Calculated properties

- AgAuAl (R3m), on the lattice of AgCuAl: r²SCAN calculated electronic band gap 0.00 eV